Compound; Case; Method; Heat of solution of Ga [eV]; Heat of solution of Ga at saturation [eV]; Change of volume by one atom of Ga [Å³]; Excess of the heat at saturation over that from the element [eV]
fluorite-type CoSi2; dilute-limit Ga incorporation; r2SCAN; 0.51; 0.51; 3.3; 0.00